DFT results

HfF4(-111), reaction Hf(C2H5)2* + F* + C2H6(g) → Hf(C2H5)3* + HF(g) at a top Hf atom (originally bonded to 6 F), 1.78 nm² supercell; rev-vdW-DF2//r2SCAN+rVV10 (remark: not checked against measurements); reaction energy of the ligand's uptake: 3.02 eV
α-AlF3(01-12) at its sixfold site, reaction Al(NH3)* + NH3(g) → Al(NH3)2* at a top Al atom (originally bonded to 6 F), 1.92 nm² cell; r2SCAN+rVV10 (remark: not checked against measurements; a state may be metastable); reaction energy of the ligand's uptake: -0.04 eV
bare α-Al2O3(0001), reaction AlCl3* + TMEDA(g) → AlCl3(TMEDA)* (TMEDA = tetramethylethylenediamine) at a top Al atom (originally bonded to 3 O), 1.37 nm² cell; rev-vdW-DF2//r2SCAN+rVV10 (remark: not checked against measurements; a state may be metastable); reaction energy of the ligand's uptake: 0.30 eV